DFT results

Task: estimate the r2SCAN meta-GGA result for sulvanite Cu3NbSe4 [P-43m] (remark: without LO-TO splitting).
Answer: highest zone-center phonon 316 cm⁻¹

Task: estimate the r2SCAN meta-GGA result for Gd3MnAlS7 [P63] (at 600 K).
Answer: cubic forces at classical thermal displacements percent of harmonic 25, four phonon percent of heat carrying phonons scattering 10 and tunnelling percent of conductivity 28